ωB97M-V//ωB97X-D3(BJ) run on the gas-phase dissociation TaCl4(NH2)⁺ → TaCl4⁺ + NH2 (remark: not checked against measurements) finished: fragmentation energy at 0 K = 1.31 eV
r²SCAN with HSE06 band edges run on tetragonal BaO3Ti (P4mm, tetragonal), Sn replacing Ba (remark: the perfect host is probably unstable at 0 K; a charge may not be stable) finished: ZPL position for hole capture by a center of charge 0 = 1.67 eV, relaxation energy for hole capture in charge state 0 = 0.99 eV, average vibrational quantum for hole capture by a center of charge 0 = 41 meV, Huang–Rhys factor S (lower bound, hole capture, q = 0) = 24.0, classical barrier for nonradiative hole capture in charge state 0 = 0.11 eV, luminescence band width at 300 K for capture of a hole by the defect with charge 0 = 0.59 eV
r²SCAN+rVV10//rev-vdW-DF2 run on SiI2N(CH3)2* dissociation into SiIN(CH3)2* and I* on the Si-terminated C49-TiSi2(021) surface (a < c < b) (remark: the same calculation in rev-vdW-DF2 missed its lab check) finished: activation energy from the adsorbed reactant = 0.23 eV
transition-state theory on optB88-vdW//r²SCAN+rVV10 run on Ru(0001) (clean surface), bis(ethylcyclopentadienyl)ruthenium adsorbed on a full inhibitor layer of methanethiol (bound by MeSH → CH3S* + ½ H2; 6.3 per nm²), 1.57 nm² cell (remark: not checked against measurements; with estimated vibrations) finished: Arrhenius activation energy E_a,des for desorption of the intact molecule, T = 250 °C = 0.57 eV, 150 °C rate constant for desorption as the intact molecule, as log10(k/s⁻¹) = 11.4, 250 °C rate constant for desorption as the intact molecule, as log10(k/s⁻¹) = 12.8
r²SCAN+rVV10 with HSE06 band edges run on 2H-MoSe2, Cr replacing Mo, in the growth that favours it most, with chemical potentials relative to the elements of -2.11 eV for Cr and -2.27 eV for Mo (remark: not checked against measurements) finished: E_f(q = -1, E_F = E_VBM) = 1.90 eV
r2SCAN run on phosphorus substituting for copper at the Σ5 (310)[001] symmetric tilt grain boundary in θ-CuAl2, one solute atom per 0.91 nm² (remark: not checked against measurements) finished: change in ideal work of separation per segregant atom, Rice-Wang thermodynamic model, segregant at its most favourable site on either fracture surface (negative if embrittling) = -0.95 eV, change in work of separation per unit area (solute at its most stable site on either fracture surface) = -0.17 J/m², energy to transfer the solute from a substitutional site in bulk CuAl2 to its most stable site on either fracture surface = -1.41 eV
RPBE ΔSCF on r²SCAN+rVV10 geometries run on bare Rh(111) slab, O atom (bonded to H and C, and to Rh of the surface; donating an H bond to O) of intact adsorbed hexafluoroacetylacetone (enol), coverage 1.01 per nm² (remark: not checked against measurements) finished: core-level O 1s binding-energy shift (relative to O bonded to H and C in gaseous Hhfac, after adding the adsorbate-free surface's work function) = -2.96 eV
PBEsol run on Ag4 cluster adsorbed on the bare WC(0001) surface with W termination, unreacted with the surface (remark: the same calculation in r2SCAN+rVV10 missed its lab check; a larger cell may hold a lower, longer shape) finished: energy of the heaped or upright form less the flat-lying form = 0.67 eV